DFT results

HSE predicts that the osmium interstitial (Os(i)) in diamond cubic Si (#227) (charge -1, spin 1/2, about D2d symmetry, nucleus: Si with 4 Si at 2.35 to 2.36 Å, 5.95 Å from the atom with the most spin, mean of 4 alike) (remark: the isotropic part lacks core polarization) has a ²⁹Si principal hyperfine coupling constant (smallest in magnitude) of 3.21 MHz, a ²⁹Si principal hyperfine coupling constant (intermediate in magnitude) of 3.66 MHz and a largest-magnitude principal value of the ²⁹Si hyperfine tensor of 4.04 MHz. HSE06 (relaxed in HSE06) gives one N atom replacing one O atom in amorphous In-Ga oxide (In:Ga atomic ratio 1:5) (at the oxygen site whose three bonds to gallium measured 1.85, 1.90 and 1.91 Å before defect formation) (remark: a learned potential made the glass; not checked against measurements, and a related check on crystals missed; one site in one model) an E_CBM - E(1+/0) of 1.39 eV, an E_CBM - E(0/1-) of 1.93 eV, an E(1+/1-) - E_VBM of 1.66 eV, an E(1+/0) - E_VBM of 1.93 eV and an E(0/1-) - E_VBM of 1.39 eV. HSE06 ΔSCF predicts that an O atom (bonded to 2 Al at 1.73 to 1.78 Å and 1 Zn at 1.91 Å; 2.9 Å from the defect's centre; 0.8 Å into the amorphous Al2O3 from the interface) at an O vacancy with added 2 H (charge +2; 0.1 Å into the amorphous Al2O3 from the interface) in a stack of bilayer of a-Al2O3 on top of a-InGaZn4O7 (remark: atoms' shifts narrowly missed their lab check; one small model of the interface; includes a wider rearrangement of the stack; atoms move off their sites; includes this model's interface dipole) has an O 1s BE shift (reference: mean peak position inside the amorphous InGaZn4O7, defect absent) of 0.88 eV. r²SCAN predicts that C (#227) (under uniaxial compression along [100], all other stress components relaxed) has a d_min(C–C) at peak stress (neighbor pairs of the unstrained lattice) of 1.53 Å and a maximum C-C distance at maximum stress among pairs that are neighbors at zero strain of 1.53 Å. DD-RSH-CAM gives a cobalt dopant on a silicon site (Co(Si)) in 3C-SiC (remark: a charge may not be stable; this method missed its lab check on levels) a zero-phonon line for electron capture in charge state +1 of 1.59 eV, a Franck–Condon relaxation energy on electron trapping by the +1 charge state of 0.29 eV, a ⟨ħω⟩ (e⁻ capture, initial q = +1) of 81 meV, a S (Huang–Rhys, lower bound) for e⁻ capture at q = +1 of 3.6, a classical NMP barrier (e⁻ capture, initial charge state +1) of 1.45 eV and a peak emission energy E_em for electron capture at charge +1 (if radiative) of 1.30 eV. r2SCAN+rVV10 predicts that perovskite SrTiO3:Ba (3 Ba_Sr per 4 f.u.) (lowest arrangement found, (001) film clamped to the lattice of SrVO3, space group P4mm, pseudocubic axes a ≤ b) (remark: this method missed its lab check; functionals give different forms of the perovskite cell; for one orientation of the dopants; the cell is polar, so this may be a frozen ferroelectric's response; r2SCAN+rVV10 missed a lab check of how strain shifts anatase's soft mode; omits the quantum motion that keeps real SrTiO3 non-polar) has a frequency of the a-polarised soft phonon of 187 cm-1, a soft-mode frequency along the b axis of 187 cm-1, a soft-mode frequency along the c axis of 170 cm-1, a fraction of the a-axis ionic permittivity due to the soft mode of 0.11, a fraction of the b-axis ionic permittivity due to the soft mode of 0.11 and a relative weight of the soft mode in the phonon part of the permittivity (E ∥ c) of 0.53. RPBE predicts that a silver-vacancy complex (V(Rh)–Ag(Rh)) in fcc Rh (lowest-energy structure on the migration pathway) (remark: the same calculation in PBEsol missed its lab check) has a defect relaxation volume of -1.1 Å³. scalar-relativistic r2SCAN gives the boron–hafnium neutral-atom pair in isolation (lowest-lying state found, taken as positive with the positive pole at Hf) a dipole at 0.15 Å internuclear separation of -0.08 D, a dipole at 0.2 Å internuclear separation of -0.06 D, a dipole at 0.25 Å internuclear separation of -0.01 D, a dipole at 0.3 Å internuclear separation of 0.63 D, a dipole at 0.35 Å internuclear separation of 0.77 D and a dipole at 0.4 Å internuclear separation of 0.81 D.